Q: What does PBEsol give for a neutral La vacancy in La-Sc-Pd compound LaScPd2 [P4/mmm] (cell size N_atoms = 32)?
A: The density of states N(E) averaged over approximately E_F ± 0.4 eV is 0.748 states/eV per atom.

Q: What does r2SCAN give for Ni5Hg [Cmmm]?
A: The density of states N(E) averaged over approximately E_F ± 0.4 eV is 1.127 states/eV per atom, the near-E_F spin polarization is -68.94 % and the largest local magnetic moment (spin contribution) is 0.696 μB.

Task: estimate the r2SCAN result for zirconium chromium molybdenum phosphide (ZrCr3Mo3P4) [P-6m2].
Answer: density of states N(E) averaged over approximately E_F ± 0.4 eV 0.575 states/eV per atom, near-E_F spin polarization 4.18 % and largest local magnetic moment (spin contribution) 2.914 μB

Q: What does HSE06 give for Ni-site Pt (4-fold site) in gold nickel telluride (AuNi5Te8) [I-4m2] (1/10 substitution)?
A: The density of states N(E) averaged over approximately E_F ± 0.4 eV is 0.441 states/eV per atom.

Task: estimate the PBEsol result for Zr-site Ta in ZrTiIr2Co2Zn2 [P-4m2] (1/4 substitution).
Answer: density of states N(E) averaged over approximately E_F ± 0.4 eV 0.459 states/eV per atom

Task: estimate the r²SCAN+rVV10+SOC result for cobalt gallium germanide (Co2Ga2Ge) [P-3m1].
Answer: density of states N(E) averaged over approximately E_F ± 0.4 eV 0.615 states/eV per atom

Task: estimate the HSE06 result for Ti5SiCN3 [Imm2].
Answer: density of states N(E) averaged over approximately E_F ± 0.4 eV 0.343 states/eV per atom

Q: What does HSE06 give for vanadium-site Mo (site 1 of 3) in vanadium gallium carbide (V10Ga6C) [P-31m] (1/20 substitution)?
A: The density of states N(E) averaged over approximately E_F ± 0.4 eV is 0.469 states/eV per atom.

Task: estimate the r2SCAN result for Cu3Au-type Pt3Pb.
Answer: density of states N(E) averaged over approximately E_F ± 0.4 eV 0.316 states/eV per atom, G_VRH 48.28 GPa, Hill-averaged Young's modulus 133.7 GPa, elastic stiffness constant C11 239.7 GPa, elastic stiffness constant C12 168.4 GPa and elastic stiffness constant C44 59.18 GPa

Task: estimate the BEEF-vdW result for a neutral Ga antisite on the Au site (site 2 of 3) in lanthanum gold gallium antimonide (La2Au4Ga3Sb) [P-4m2] (cell size N_atoms = 30).
Answer: density of states N(E) averaged over approximately E_F ± 0.4 eV 0.472 states/eV per atom

Task: estimate the v2-sregTM result for a neutral Ag self-interstitial in silver tin indium telluride (AgSn2InTe4) [P2/m] (cell size N_atoms = 32).
Answer: density of states N(E) averaged over approximately E_F ± 0.4 eV 0.361 states/eV per atom

Task: estimate the r²SCAN+SOC result for La2Cu2O5 [Pbam].
Answer: density of states N(E) averaged over approximately E_F ± 0.4 eV 0.242 states/eV per atom